Crystal  System  Method  Remark  Result
the aqueous cleavage of the Zr-N bond of ZrF3-NH2 (a cluster model of the oxidised surface of a nitride of Zr) by HF with H3O⁺  3 further explicit waters, etchant at 1 mol/L, its parts already together, a path on which the metal first binds the new group  PBE0-D3(BJ)/SMD//B3LYP-D4  this method missed its lab check; the change with temperature is unreliable; the metal has fewer neighbors than in many solids, so may react far more easily than its film; the metal may hold too few waters; ωB97M-V's barriers on metals are below measured ones  log10(k_Eyring/s⁻¹) per bond at 80 °C with 1 mol/L pre-associated etchant 4.3
aqueous Si(OH)₂F-OSi(OH)₃ + F⁻ reaction (Si–O cleavage, SiO₂ cluster model)  1 explicit waters beyond the reactants, c(etchant) = 1 mol/L, associative  ωB97M-V/C-PCM//B3LYP-D4  this method missed its lab check; the change with temperature is unreliable; with so few waters the barrier may be far off  log10(k_Eyring/s⁻¹) per bond at 80 °C with 1 mol/L etchant 3.0